First-principles data

When PbHgF₃ (Cmce) is calculated with DD-r2SCANH with spin-orbit coupling, the calculated energy gap is 4.00 eV.
We ran r2SCAN+U+rVV10 on cubic K₂Mn₂(SO₄)₃ and found that its calculated energy gap is 4.81 eV.
When Tl₂PtF₆ (Fm-3m) is calculated with HSE06, the calculated energy gap is 4.44 eV.
We ran HSE06 on barium hexafluoroplumbate (BaPbF₆) (R-3m) and found that its calculated energy gap is 5.32 eV.